Within DFT (r2SCAN), LiAgAu2 [P4/mmm] is found to have a width of the spectral range with hyperbolic behavior of 0.00 eV, a chroma in the L*a*b* color space of 20, a lightness L* of 89, a color coordinate a* of 3, a b* of 20 and a minimum plasma frequency over polarization directions of 6.96 eV.